Compound	Symmetry	System	Functional	Remark	Result
LaZrPd2Ge2	P-3m1	on the lattice of LaZrNi2Ge2	r2SCAN	-	density of states within about 0.2 eV of the Fermi energy 0.412 states/eV per atom
MnTiF6	P-1	-	HSE06	-	Γ-point frequency of the computational cell's topmost phonon branch 661.9 1/cm; largest local spin magnetic moment μ_spin 4.475 μB
SrZn2Y	Fm-3m	-	HSE06	-	volume 26 Å^3/atom
TiTa4	R-3m	-	PBEsol+SOC	-	density of states within about 0.2 eV of the Fermi energy 1.516 states/eV per atom
SrCaI4	Cmmm	-	PBEsol	-	low-frequency dielectric constant 8
Si5C3	R3m	-1% uniaxial deformation along [0001]	MACE-MPA-0 (machine-learned potential)	without LO-TO splitting	top zone-centre optical mode 683 1/cm
CsLi3Cl4	Cmmm	-	r²SCAN+D3(BJ)	-	one-third of the trace of the high-frequency dielectric tensor 2.720; static refractive index n(0) averaged over directions 1.649
Mg3ZnSe4	P4/mmm	-	SevenNet-l3i5 (machine-learned potential)	-	elastic stiffness coefficient c44 36.14 GPa; ν_VRH 0.286; polycrystalline longitudinal elastic wave velocity vl 4.922 km/s; transverse acoustic velocity vT in polycrystalline form 2.695 km/s; Debye temperature from elastic constants 326.6 K